Computed values

Within vdW-DF2, monoclinic K2LaBiTe4 (space group P2/m) is found to have a hole mass (harmonic mean over directions) of 0.608 m_e. tetragonal Li2TlAsS4 (space group I-42m) was studied in r2SCAN (remark: doubtful), where its hole mass (harmonic mean over directions) equals 0.746 m_e. Within PBEsol, LuAuO2 (space group P63/mmc) is found to have a hole mass (harmonic mean over directions) of 0.643 m_e, a shear modulus (Hill average) of 31.36 GPa, a Young's modulus (Hill average) of 87.24 GPa, an elastic constant C11 of 184.7 GPa and an elastic constant C12 of 68.30 GPa. tetragonal Ba2NaAuO4 (space group P4/mmm) was studied in SCAN+rVV10 (remark: doubtful), where its hole mass (harmonic mean over directions) equals 1.215 m_e. TiSi3C4 (space group Pmm2) was studied in r²SCAN+D3(BJ)-ATM, where its hole mass (harmonic mean over directions) equals 1.018 m_e. rhombohedral CsAuCl6 (space group R-3) was studied in r2SCAN (remark: doubtful), where its hole mass (harmonic mean over directions) equals 4.965 m_e. orthorhombic Na3VS2Se2 (space group Fmm2) was studied in r2SCAN, where its hole mass (harmonic mean over directions) equals 0.644 m_e. Within PBEsol, KMg4PAs2 (space group P4/mmm) is found to have a hole mass (harmonic mean over directions) of 0.592 m_e, a shear modulus (Hill average) of 12.37 GPa, a Young's modulus (Hill average) of 32.50 GPa, an elastic constant C11 of 86.76 GPa and an elastic constant C12 of 14.19 GPa. Within mBJ, Hg5S2Se3 (space group Imm2) (remark: doubtful: the gap is so narrow that the bands may be inverted) is found to have a hole mass (harmonic mean over directions) of 0.090 m_e. tetragonal BVO4 (space group I41/amd) was studied in mBJ, where its hole mass (harmonic mean over directions) equals 2.164 m_e. rhombohedral BaSb2B2O7 (space group R32) was studied in r2SCAN, where its hole mass (harmonic mean over directions) equals 1.144 m_e, its shear modulus (Hill average) equals 36.17 GPa, its Young's modulus (Hill average) equals 94.68 GPa, its elastic constant C11 equals 183.8 GPa and its elastic constant C12 equals 70.22 GPa. Within AM05, wurtz-stannite Ag2CdSiS4 is found to have a hole mass (harmonic mean over directions) of 0.911 m_e.